Ir7Pt (Cmmm), +1.2% biaxial strain in the (010) plane; PBEsol; average DOS within approximately ±0.2 eV of the Fermi level: 1.028 states/eV per atom; strain energy: 7.785 meV per atom; mean biaxial stress (tension positive): 7.183 GPa
CuIn (R-3m); PBE+D3(BJ); average DOS within approximately ±0.2 eV of the Fermi level: 0.411 states/eV per atom
tetragonal NaInO (P4/mmm, No. 123); WC; average DOS within approximately ±0.2 eV of the Fermi level: 0.214 states/eV per atom; average Fermi velocity: 5.465 10⁵ m/s
OsNBr (P-6m2); PBEsol; average DOS within approximately ±0.2 eV of the Fermi level: 0.849 states/eV per atom
NbWIr6 (P-6m2), +2% uniaxial strain along [0001], other dimensions held; optB86b-vdW; average DOS within approximately ±0.2 eV of the Fermi level: 0.479 states/eV per atom
karelianite (V2O3), +2.4% [0001] uniaxial strain, lateral dimensions fixed; r²SCAN+rVV10 (remark: doubtful); average DOS within approximately ±0.2 eV of the Fermi level: 0.565 states/eV per atom; electron spin polarization in an energy window around EF: 91.88 %
Sc4Os2InAl (Pmmm); PBE; average DOS within approximately ±0.2 eV of the Fermi level: 0.336 states/eV per atom
monoclinic Ni4ZrSrP4 (C2/m, No. 12), (100) biaxial strain, ε = -0.5%; optB86b-vdW; average DOS within approximately ±0.2 eV of the Fermi level: 0.322 states/eV per atom
bcc Mo; PBEsol; average DOS within approximately ±0.2 eV of the Fermi level: 0.617 states/eV per atom; average Fermi velocity: 7.951 10⁵ m/s; arithmetic mean of the Voigt and Reuss shear moduli: 124.6 GPa; aggregate Young's modulus Y (VRH): 326.0 GPa; elastic stiffness constant C11: 496.4 GPa; elastic stiffness constant C12: 177.3 GPa; vs measured: shear modulus 119.64 GPa (polycrystal, 298 K), Young's modulus 324 GPa (wire), C11 460 GPa (single crystal, 293 K, ultrasonic), C12 168 GPa (single crystal, 298 K)
Ni3Si (Pm-3m), at 10 GPa; PBEsol (remark: doubtful); average DOS within approximately ±0.2 eV of the Fermi level: 0.430 states/eV per atom
tetragonal Pd2Fe3 (I4/mmm, No. 139); PBEsol (remark: doubtful); average DOS within approximately ±0.2 eV of the Fermi level: 0.769 states/eV per atom; electron spin polarization in an energy window around EF: -61.93 %; largest local magnetic moment (spin contribution): 2.881 μB
orthorhombic TaTiO4 (Cmmm, No. 65); r²SCAN; average DOS within approximately ±0.2 eV of the Fermi level: 0.460 states/eV per atom; electron spin polarization in an energy window around EF: 74.66 %; largest local magnetic moment (spin contribution): 0.568 μB
rhombohedral Ti2NO (R-3m, No. 166); r²SCAN; average DOS within approximately ±0.2 eV of the Fermi level: 0.385 states/eV per atom; average Fermi velocity: 5.557 10⁵ m/s
cubic ordered Sn0.125Ge0.875 (P-43m, No. 215); PBE (remark: doubtful); average DOS within approximately ±0.2 eV of the Fermi level: 0.031 states/eV per atom
rhombohedral Zr2CN (R-3m, No. 166); PBEsol (remark: doubtful: the k-mesh, or the interpolation on it, may be too coarse); average DOS within approximately ±0.2 eV of the Fermi level: 0.249 states/eV per atom
orthorhombic PdCo4 (Cmcm, No. 63), +1.5% uniaxial deformation along [100]; PBE; average DOS within approximately ±0.2 eV of the Fermi level: 0.891 states/eV per atom; electron spin polarization in an energy window around EF: -65.20 %; largest local magnetic moment (spin contribution): 1.893 μB; strain energy: 1.449 meV per atom; uniaxial stress σ (positive in tension): 2.373 GPa
TiNbSi2 (Fm-3m); PBEsol; average DOS within approximately ±0.2 eV of the Fermi level: 1.032 states/eV per atom; average Fermi velocity: 3.405 10⁵ m/s; polarization-averaged intraband plasma energy: 5.395 eV; ρ × λ (directional average): 7.531 10⁻¹⁶ Ω m²
In2SbBi (P4mm); PBE+D3(BJ) (remark: doubtful); average DOS within approximately ±0.2 eV of the Fermi level: 0.327 states/eV per atom
tetragonal Cu2LaBaO6 (P4/mmm, No. 123); AM05 (remark: doubtful); average DOS within approximately ±0.2 eV of the Fermi level: 0.423 states/eV per atom
trigonal ZnCd2CuO4 (P3m1, No. 156); PBEsol; average DOS within approximately ±0.2 eV of the Fermi level: 0.470 states/eV per atom; electron spin polarization in an energy window around EF: -53.13 %; largest local magnetic moment (spin contribution): 0.313 μB
cubic PbGaHf6 (Pm-3, No. 200); PBE; average DOS within approximately ±0.2 eV of the Fermi level: 1.044 states/eV per atom
ScNbTe4 (P-6m2); LDA; average DOS within approximately ±0.2 eV of the Fermi level: 0.990 states/eV per atom
cubic Fe2MnGe (Fm-3m, No. 225); r²SCAN; average DOS within approximately ±0.2 eV of the Fermi level: 0.858 states/eV per atom; average Fermi velocity: 2.697 10⁵ m/s; electron spin polarization in an energy window around EF: -18.96 %; largest local magnetic moment (spin contribution): 2.188 μB
orthorhombic B4N3As (Pmm2, No. 25), lattice parameters set to B4N3P values; LDA; average DOS within approximately ±0.2 eV of the Fermi level: 0.047 states/eV per atom